First-principles data

[DFT (PBE)] ScTaInC (scandium tantalum indium carbide) (P3m1, no. 156), 17% unlike-species pairs, P3m1 ordering (remark: doubtful: it includes the strain energy of another functional's geometry): relative energy E_rel (reference: P-6m2 ordering) = 38.01 meV/atom
[DFT (PBEsol)] NbVN2 (niobium vanadium nitride) (Pmma, no. 51) (remark: doubtful): relative energy E_rel (reference: P-6m2 ordering) = -18.10 meV/atom
[WC] HfMo2N3 (hafnium molybdenum nitride) (P6_3/mmc, no. 194) (remark: doubtful: it includes the strain energy of another functional's geometry): relative energy E_rel (reference: P-6m2 ordering) = -20.02 meV/atom
[DFT (r2SCAN)] HfZr2N3 (hafnium zirconium nitride) (P6_3/mmc, no. 194) (remark: doubtful: it includes the strain energy of another functional's geometry): relative energy E_rel (reference: P-6m2 ordering) = -0.144 meV/atom